Simulation summary

Calculations on trigonal ordered W₀.₅Mo₀.₅SSe (P3m1) (uniaxially strained by +2% along [112̄0]) with PBE+D3(BJ) yield an average transverse strain of -0.358 %.